Simulation summary

ωB97X-D3(BJ) gives the TS for the homogeneous vapor-phase exchange of ligands that converts Ti(CH3)Cl3 and Zn(C2H5)2 into Ti(C2H5)(CH3)Cl2 and Zn(C2H5)Cl (on the singlet potential energy surface) a Ti-Cl distance (breaking bond) of 2.44 Å, a Ti-Cl Mayer bond order (breaking bond) of 0.69, a Zn-C distance (breaking bond) of 2.12 Å, a Zn-C Mayer bond order (breaking bond) of 0.51, a Ti-C distance (forming bond) of 2.27 Å and a Ti-C Mayer bond order (forming bond) of 0.61. ωB97X-D3(BJ) gives the protonolysis reaction Ti(CH3O)3Cl(g) + CH3OH(g) → Ti(CH3O)4(g) + HCl(g) a Ti-Cl distance (reacting bond in the first reactant) of 2.24 Å, a Ti-Cl Mayer bond order (reacting bond in the first reactant) of 0.97, a Hirshfeld charge on the Ti in the first reactant of 0.60 e, a H-O distance (reacting bond in the second reactant) of 0.96 Å and a H-O Mayer bond order (reacting bond in the second reactant) of 0.98. ωB97X-D3(BJ) predicts that the reactant complex of the gas-phase ligand exchange TiHCl3 + BH3 → TiH2Cl2 + BH2Cl (singlet) has a Ti-Cl distance (bond that the reaction breaks) of 2.17 Å, a Ti-Cl Mayer bond order (bond that the reaction breaks) of 1.22, a B-H distance (bond that the reaction breaks) of 1.25 Å, a B-H Mayer bond order (bond that the reaction breaks) of 0.67, a Ti-H distance (bond that the reaction forms) of 1.94 Å and a Ti-H Mayer bond order (bond that the reaction forms) of 0.29.